Task: estimate the HSE result for Lu/Ta co-substituted Hf₀.₅Zr₀.₅O₂ (monoclinic, P21/c) with cation fractions of 12.5% and 12.5%, respectively (unstressed, disorder represented by a single Hf₁₂Zr₁₂Lu₄Ta₄O₆₄ quasirandom cell) (remark: not checked against measurements).
Answer: orientationally averaged ε∞ 4.40

Task: estimate the LAK on r²SCAN geometries result for an H atom (neighbours Ga at 1.58 Å (which has 3 O), In at 2.43 Å (5 O); nearest O at 2.68 and 2.68 Å) at an O vacancy holding one H (charge +1; as H on metal; the missing O was bonded to 1 In, 2 Ga and 1 Zn; nearest metals Ga at 1.9 Å, Ga at 2.2 Å, In at 2.3 Å, Zn at 2.5 Å and Ga at 3.0 Å) in low-density a-InGaZnO₄ (ρ = 4.75 g/cm³) (remark: such values missed their lab check, which had only other elements; a learned potential made the glass).
Answer: ²H quadrupolar coupling constant (C_Q) 0.079 MHz and asymmetry ηQ of the quadrupole coupling tensor 0.14

Q: What does rev-vdW-DF2 give for free-standing 1T-HfS₂ monolayer with Nb at the Hf site (remark: not checked against measurements)?
A: The formation energy when neutral (from bcc Nb and hcp Hf) is 2.29 eV.

Task: estimate the binary-encounter-Bethe (BEB) theory on Hartree-Fock orbitals with an ωB97M-V threshold result for gaseous Mo(cod)(CO)2 (name: dicarbonyl(1,5-cyclooctadiene)molybdenum) (remark: not checked against measurements; Hartree-Fock's electronic state may differ from DFT's).
Answer: electron-impact TICS at 50 eV 28.5 Å², electron-impact TICS at 70 eV 30.3 Å², electron-impact TICS at 100 eV 29.8 Å², electron-impact TICS at 200 eV 23.9 Å², electron-impact TICS at 500 eV 14.2 Å² and electron-impact TICS at 1000 eV 8.65 Å²

Q: What does HSE06-D3(BJ)//r²SCAN+rVV10 give for the etch step (*N)2(*NH)GaCl → the surface without it + GaCl(g) (GaCl leaving; once the site has reacted with 1 HCl) on GaN(101̄0) (clean surface) (cell area 0.99 nm²) (remark: not checked against measurements)?
A: The reaction energy ΔE with the products at infinite separation is 7.21 eV and the energy required to desorb the volatile reaction product is 3.55 eV.

Task: estimate the PBEsol on r²SCAN+rVV10 geometries result for yttrium replacing aluminum paired with oxygen replacing nitrogen at the 180-degree domain wall on (112̄0) in wurtzite AlN (armchair IDB, pair at (0.333, 0.667, 0) and (-0.333, 0.333, 0) of nonpolar parent cell, total charge +1, DW area 107 Å²/pair, moving DW kept flat) (remark: not checked against measurements; uncorrected for its images' field, which can attract the wall).
Answer: highest overall energy barrier for domain-wall motion past the defect in the easier direction 2.013 eV and overall barrier to wall passage through the defect, higher-barrier direction 2.058 eV

Task: estimate the rev-vdW-DF2 result for an adlayer of NbCp on Si-terminated NbSi2(10-12) (supercell area of 1.53 nm²) (remark: not checked against measurements; the program warned about an electronic state).
Answer: average formation energy per adsorbate at a coverage of 5.2 nm⁻², relative to bulk Nb and gas-phase CH₄ and H₂ 5.59 eV

Task: estimate the rev-vdW-DF2//r²SCAN+rVV10 result for bare m-ZrO₂(1̄11) with adsorbed NH₃ (associative (non-dissociative) adsorption at 0.75 nm⁻²).
Answer: adsorption energy, defined as E(adsorbate/surface) − E(surface) − E(free adsorbate) -1.21 eV

Q: What does GGA-PBEsol give for TiO₂ with a rutile-type crystal structure ((110) film clamped to the lattice of IrO2, space group Cmm2, the ideal rutile cell's axes a ≤ b, single domain at 0 K and fixed strain) (remark: the same calculation in r2SCAN+rVV10 missed its lab check; the cell is polar, so this may be a frozen ferroelectric's response; undoped rutile TiO2 comes out much too soft)?
A: The mean static dielectric constant ε0 is 63.4, the out-of-plane static κ is 83.0, the εs along a is 74.4, the static permittivity εb is 74.4 and the static εr along c is 41.3.

Q: What does HSE give for ruthenium substituting for hafnium in m-HfO₂ (charge -1, spin 1/2, about C1 symmetry, nucleus: O with 3 Hf at 2.12 to 2.24 Å and 1 Ru at 2.18 Å, 2.18 Å from the atom with the most spin)?
A: The p-orbital spin population in the atom's PAW sphere is 0.011 electrons.

Q: What does PBEsol on HSE06 geometries give for Cu on Zn's site next to a vacancy of Zn in wurtzite ZnO (P63mc) (charge 0, spin 3/2, about C1 symmetry, nucleus: O with 1 Cu at 1.94 Å and 3 Zn at 1.94 to 2.01 Å, 1.94 Å from the atom with the most spin) (remark: another electronic state than HSE06's; sensitive to the k-mesh; the sign means little, as η is near 1)?
A: The ¹⁷O quadrupole coupling constant is 0.69 MHz.

Q: What does rev-vdW-DF2 give for the reaction Ru(cyclo[C(C(CH3)2)CHCHC(CH3)CHCH])* → Ru* + cyclo[C(C(CH3)2)CHCHC(CH3)CHCH]* on Ru(0001) (remark: the barrier may be too low, as DFT didn't follow the whole path)?
A: The ruthenium-carbon distance in the activated complex (bond being broken) is 3.01 angstrom, the ν‡ (magnitude of the imaginary frequency, fixed slab) is 23 cm⁻¹, the net Bader charge of the adsorbate at the transition state is -0.52 e and the zero-point energy contribution to the forward activation barrier is 0.00 eV.

Q: What does r²SCAN give for extra O atom at an interstitial site near the amorphous HfO₂/amorphous In₃GaZn₂O₈ interface (1.0 Å into the amorphous HfO2 from interface 1, bonded to 1 In + 2 O at charge +2, bonded to 1 Hf + 1 In + 1 Zn at charge -2) (remark: one site in one model; the same calculation in HSE06 missed its lab check)?
A: The U_eff (q = 0) is 0.61 eV and the U_eff (q = -1) is -0.35 eV.

Task: estimate the rev-vdW-DF2//r²SCAN+rVV10 result for the reaction OH* + HCOOH → O2CH* + H2O on a-Al₂O₃ with a surface OH coverage of 7.2 per nm² (surface cell area 1.11 nm²) (remark: r2SCAN+rVV10 missed its lab check on barriers; includes a surface proton's move; one patch of a glass that a learned potential made; the slab has a lower form).
Answer: activation energy Ea referenced to the adsorbed state 0.16 eV

Q: What does harmonic transition-state theory on RPBE//rev-vdW-DF2 give for the surface reaction TiNF₃(ads) + H(ads) → TiNF₂(ads) + HF(ads) on N/Ti-terminated TiN(100) (remark: freeing the products takes more than this barrier; a reactant or product has no intact minimum)?
A: The log10 of the forward rate constant in site⁻¹ s⁻¹ at 200 °C and unit coverages is -2.5, the log10 of the forward rate constant in site⁻¹ s⁻¹ at 300 °C and unit coverages is 0.3 and the log10 of the forward rate constant in site⁻¹ s⁻¹ at 400 °C and unit coverages is 2.3.

Q: What does transition-state theory on RPBE//r²SCAN+rVV10 give for the etch step (*Si)3SiF + H2O(g) → (*Si)3Si(OH) + HF(g) (H2O replacing F) on Si(111), with one F on each top Si atom (1.15 nm² cell) (remark: r2SCAN+rVV10 missed its lab check on barriers)?
A: The log10(r/s⁻¹) for barrier crossing per vacant site from the gas at 1 Torr and 25 °C is -17.8, the log10(r/s⁻¹) for barrier crossing per vacant site from the gas at 1 Torr and 250 °C is -9.3 and the log10(r/s⁻¹) for barrier crossing per vacant site from the gas at 1 Torr and 600 °C is -4.7.

Q: What does ωB97X-D3(BJ) give for gaseous ZrCp(NH2)3⁺ (doublet, cation of: triamido(cyclopentadienyl)zirconium)?
A: The Hirshfeld partial charge on zirconium is 0.71 e, the Hirshfeld fragment charge of Cp is 0.24 e, the lowest charge on any coordinated NH2 group from Hirshfeld population analysis is -0.10 e, the most positive Hirshfeld partial charge on a single amido (NH₂) ligand is 0.25 e, the spin population (Hirshfeld) of the zirconium atom is -0.01 and the Hirshfeld α − β electron population of the cyclopentadienyl ligand is 0.18.

Task: estimate the unimolecular rate theory on ωB97M(2)//PBE0-D3(BJ) result for gaseous Al(EtCp) (10 Pa in 100 Pa of N2) (remark: the same calculation in ωB97M-V missed its lab check on main-group rates).
Answer: upper bound on the total one-step unimolecular decomposition rate constant, as log10(k/s⁻¹), at 100 °C -23.1, upper bound on the total one-step unimolecular decomposition rate constant, as log10(k/s⁻¹), at 200 °C -14.4, upper bound on the total one-step unimolecular decomposition rate constant, as log10(k/s⁻¹), at 300 °C -8.7, upper bound on the total one-step unimolecular decomposition rate constant, as log10(k/s⁻¹), at 400 °C -4.7 and T(k_tot,upper = 0.01 s⁻¹) for one-step unimolecular decomposition 505 °C

Task: estimate the harmonic transition-state theory on rev-vdW-DF2 result for cyclo[C(CH₃)CH₂CH₂CH₂CH₂]_ads → cyclo[C(CH₃)CH₂CH₂CH₂CH]_ads + H_ads at the iridium (111) surface (remark: this method missed its lab check on barriers).
Answer: log10 k_fwd (s⁻¹) at 200 °C 9.8, log10 k_fwd (s⁻¹) at 300 °C 10.4, log10 k_fwd (s⁻¹) at 400 °C 10.8 and base-10 logarithm of the per-site reverse rate constant in s⁻¹ at 300 °C and unit coverages 6.0

Q: What does optB88-vdW//PBE0-D3(BJ) give for the gas-phase reaction Al(dmap)(CH3)2 → Al(dmap) + C2H6 (dmap: 1-dimethylamino-2-propoxide) (remark: not checked against measurements)?
A: The reaction enthalpy ΔrH at T = 298 K is 153.6 kJ/mol.

Task: estimate the transition-state theory on rev-vdW-DF2//r²SCAN+rVV10 (no better than guessing on published processes) result for the initial uptake of bis(tert-butylimido)bis(dimethylamido)molybdenum with no inhibitor on clean Cu(111) surface versus an a-SiO₂ surface with 4.1 OH groups per nm² (precursor supplied at 10 Pa) (remark: this method missed its lab check on sticking probabilities; first steps on ideal surfaces, not a film's selectivity; one patch of a glass that a learned potential made; the slab has a lower form; this approach missed its lab check on selectivity; uptake on SiO2 may be too high).
Answer: log10 of the uptake rate ratio of Cu(111) to SiO₂ at 150 °C -4.0

Task: estimate the RPBE-D3//r²SCAN+rVV10 result for aniline adsorbed on fluorinated rutile TiO2(110), with 5.2 terminal F and 5.2 bridging F per nm² (associative (non-dissociative) adsorption at 0.87 nm⁻²) (remark: not checked against measurements; its spin isn't that in which it was relaxed; the gap nearly closes, so it's sensitive to the cell and method; depends on the slab's thickness; the surface is metastable, as it has a lower form).
Answer: adsorption energy, defined as E(adsorbate/surface) − E(surface) − E(free adsorbate) -1.07 eV

Task: estimate the GGA-PBEsol result for the band of the antisymmetric Si-N stretch of NH bonded to two Si (mixed with the bend of NH bonded to two Si; one mode per cell) at the reacting site after the step N-H* + Hf(NMe2)4 → N-Hf(NMe2)3* + HNMe2 on β-Si3N4(0001) with 6.0 NH2 and 6.0 NH per nm² (1.5 nm² cell) (remark: not checked against measurements; the product may have lower forms).
Answer: infrared intensity per cell for polarization perpendicular to the surface 4.8 km/mol

Task: estimate the LC-ωPBE-D3(BJ)/SMD//B3LYP-D4 with no outer waters result for the aqueous equilibrium [Co(H2O)6]²⁺ + C6H4O2²⁻ ⇌ [Co(C6H4O2)(H2O)4] + 2 H2O (ligand, in any protonation state: catecholate) (remark: the same calculation in ωB97M-V/SMD missed its lab check; the method's mean absolute error on like measurements is 8.8 log units).
Answer: log10 K_assoc at T = 25 °C 24.8